First-principles data

compound; space group; case; theory; remark; electron effective mass m* [m_e]; lab value
RbPrTe₄; P4/nbm; carriers: electrons; HSE06 with spin-orbit coupling where it matters, over all directions; without spin-orbit coupling; 0.48; -
wurtzite ZnO; P6₃mc; -; r2SCAN, over all directions; -; 0.21; electron mass 0.28 m_e (wurtzite, isotropic)
cubic CaTa₂O₆; -; -; HSE06 with spin-orbit coupling where it matters, over all directions; -; 0.57; -
Cu2CdSiSe4; Pmn21; -; r2SCAN+rVV10, without spin-orbit coupling, over all directions; -; 0.13; -
rhombohedral BaTiO₃; -; -; r2SCAN+rVV10; -; 1.44; BaTiO3 (P4mm): electron mass 6.5 m_e (n-type)
Ca₃TeO₆; R3̄; -; r2SCAN+rVV10; -; 0.61; -
Ba4MgSi2N6; Fddd; -; HSE06 with spin-orbit coupling where it matters, over all directions; -; 0.84; -
HfZrO₄; P4̄m2; carriers: electrons; HSE06 with spin-orbit coupling where it matters, over all directions; -; 0.94; -
SrGa₄O₇; C2/c; -; r²SCAN; -; 0.38; -
Ba2InAlO5; P63/mmc; -; HSE06 with spin-orbit coupling where it matters, over all directions; -; 0.47; -
zircon (ZrSiO₄); -; -; r2SCAN+rVV10; -; 3.19; -
Al₃O₃(PO₄); R3m; -; HSE06 with spin-orbit coupling where it matters, over all directions; -; 0.44; -